[r²SCAN+rVV10] TiTe5 in Cm, no. 8: effective mass of electrons = 0.24 mₑ
[r²SCAN] HgRhTeO6 in C2/c: effective mass of electrons = 2.90 mₑ
[r²SCAN+rVV10] Rb2MgSiS4 in Fddd: effective mass of electrons = 0.35 mₑ
[r²SCAN+rVV10] Ba2SiTe2Se2 in P2_1/m, no. 11: effective mass of electrons = 0.74 mₑ
[r²SCAN+rVV10] C4H10ClNO in P-1, no. 2: effective mass of electrons = 1.40 mₑ
[r²SCAN] TlCr3V2S8 in Cm, no. 8: effective mass of electrons = 18.00 mₑ
[r²SCAN+rVV10] C2H3Cl3 in Pnma: effective mass of electrons = 1.60 mₑ
[r²SCAN+rVV10] Ba4PuCl10 in I4/m, no. 87: effective mass of electrons = 0.97 mₑ
[r²SCAN+rVV10] Rb3K4LiCl8 in C2/m, no. 12: effective mass of electrons = 0.47 mₑ
[r²SCAN] CaBi2B4O10 in P-1, no. 2: effective mass of electrons = 3.80 mₑ
[r²SCAN+U] NaMgCrCl6 in P-31c, no. 163: effective mass of electrons = 21.00 mₑ
[r²SCAN+rVV10] Na2AgPSe4 in I-4, no. 82: effective mass of electrons = 1.00 mₑ
[r²SCAN+rVV10] Na3Sc3PaSe8 in R-3m, no. 166: effective mass of electrons = 0.88 mₑ
[r²SCAN] Sr4AlTaO8 in Cmmm, no. 65: effective mass of electrons = 1.20 mₑ
[r²SCAN] RbLuBeS3 in Cmcm: effective mass of electrons = 0.60 mₑ
[r²SCAN+rVV10] NaBaAgSnSe4 in I-4, no. 82: effective mass of electrons = 0.28 mₑ
[r²SCAN+U+rVV10] CsSn2VBr8 in P-1, no. 2: effective mass of electrons = 5.80 mₑ
[r²SCAN+rVV10] BaLaAuTe3 in P2_1/m, no. 11: effective mass of electrons = 0.46 mₑ
[r²SCAN] Cs2LiAl3F12 in R-3m, no. 166: effective mass of electrons = 0.51 mₑ
[r²SCAN] Cu3(PO4)F3 in R3, no. 146: effective mass of electrons = 5.80 mₑ
[r²SCAN+rVV10] CsRbAuP in P2_1/m, no. 11: effective mass of electrons = 0.38 mₑ
[r²SCAN+rVV10] calcium selenide in R3m, no. 160: effective mass of electrons = 0.59 mₑ
[r²SCAN] PtCrSnO6 in P4_2nm, no. 102: effective mass of electrons = 4.60 mₑ
[r²SCAN] MgO in Pm-3m: effective mass of electrons = 0.32 mₑ